Simulation summary

When the (001) surface of Hf2Ti2N3 (C2/m) (5.1 Å film) is calculated with PBEsol, the surface energy γ is 2.32 J m-2.

When a (11-20)-oriented surface of Rb2LiAlF6 (P-3m1, trigonal) (t_film = 5.9 Å) is calculated with HSE06, the surface energy γ is 0.24 J m-2.

When a (1 1 0)-oriented surface of Rh4Pt5Zn (P4/mmm, tetragonal) (t_film = 7.7 Å) is calculated with PET-OMat-S (machine-learned potential), the surface energy γ is 2.02 J m-2.

When a (11-20)-oriented surface of WCo (R-3m, rhombohedral) (t_film = 8.0 Å) is calculated with EAM (force field), the surface energy γ is 2.53 J m-2.

We ran rev-vdW-DF2 on a (1 0 1)-oriented surface of Sc3Ru2Al (P4/mmm, tetragonal) (t_film = 12.3 Å) (remark: doubtful: it includes the strain energy of another functional's geometry) and found that its surface energy γ is 2.16 J m-2.

We ran SevenNet-0 (machine-learned potential) on the (100) surface of SnHgS2 (P-1) (11.2 Å film) (remark: doubtful) and found that its surface energy γ is 0.11 J m-2.

We ran HSE06 on a (1 0 0)-oriented surface of Bi2O2Se (bismuth oxyselenide) (C2/c, monoclinic) (t_film = 4.1 Å) and found that its surface energy γ is 0.13 J m-2.

When a (0 1 0)-oriented surface of ordered BaSe0.5Te0.5 (Pmmn, orthorhombic) (t_film = 13.5 Å) is calculated with PBEsol, the surface energy γ is 0.29 J m-2.

We ran LDA on a (0 0 1)-oriented surface of BaAg2GeS4 (I222, orthorhombic) (t_film = 8.0 Å) (remark: doubtful: it includes the strain energy of another functional's geometry) and found that its surface energy γ is 0.43 J m-2.

We ran MACE-MPA-0+D3(BJ) (machine-learned potential) on a (1 0 0)-oriented surface of CaInO2Cl (C2/m, monoclinic) (t_film = 5.4 Å) and found that its surface energy γ is 0.84 J m-2.

When a (11-20)-oriented surface of CdZn2Se2Te (P3m1, trigonal) (t_film = 8.4 Å) is calculated with HISS+SOC (remark: doubtful: it includes the strain energy of another functional's geometry), the surface energy γ is 0.31 J m-2.

When a (0 0 1)-oriented surface of β-LiSn (t_film = 4.3 Å) is calculated with r2SCAN, the surface energy γ is 0.48 J m-2.

When a (1 1 0)-oriented surface of ZnHfN2 (I-42d, tetragonal) (t_film = 9.9 Å) is calculated with r²SCAN+D3(BJ)+SOC (remark: doubtful: it includes the strain energy of another functional's geometry), the surface energy γ is 2.05 J m-2.

When a (1 0 0)-oriented surface of LaTi2Ga4 (I4/mmm, tetragonal) (t_film = 6.8 Å) is calculated with PBEsol, the surface energy γ is 1.51 J m-2.

When a (11-20)-oriented surface of Zr4CuC2N (R-3m, rhombohedral) (t_film = 4.9 Å) is calculated with PBEsol, the surface energy γ is 2.64 J m-2.

When the (100) surface of Ba2MgAs2 (Cmc21) (6.8 Å film) is calculated with r2SCAN, the surface energy γ is 0.87 J m-2.

When a (1 1 0)-oriented surface of MoCu (P4/mmm, tetragonal) (t_film = 9.0 Å) is calculated with PBEsol, the surface energy γ is 2.71 J m-2.

When the (101) surface of RhCu (I41/amd) (9.9 Å film) is calculated with LDA (remark: doubtful: it includes the strain energy of another functional's geometry), the surface energy γ is 2.67 J m-2.

We ran HSE06 on a (1 1 0)-oriented surface of La4YCu5 (P4/mmm, tetragonal) (t_film = 5.0 Å) (remark: doubtful: it includes the strain energy of another functional's geometry) and found that its surface energy γ is 0.82 J m-2.

We ran r2SCAN on a (0 0 1)-oriented surface of PbTe2 (Pa-3, cubic) (t_film = 7.6 Å) and found that its surface energy γ is 0.13 J m-2.

When a (1 0 0)-oriented surface of CaPtGeSi2 (I4mm, tetragonal) (t_film = 8.5 Å) is calculated with r²SCAN+SOC, the surface energy γ is 0.92 J m-2.

When a (1 0 0)-oriented surface of Ba2CaB2S6 (C2/m, monoclinic) (t_film = 5.0 Å) is calculated with PBEsol, the surface energy γ is 0.52 J m-2.

When the (110) surface of WFe2Al (P4/mmm) (16.1 Å film) is calculated with LDA (remark: doubtful: it includes the strain energy of another functional's geometry), the surface energy γ is 2.80 J m-2.

When a (1 0 0)-oriented surface of MgRu2Sn2 (P4/mbm, tetragonal) (t_film = 3.7 Å) is calculated with r2SCAN, the surface energy γ is 1.70 J m-2.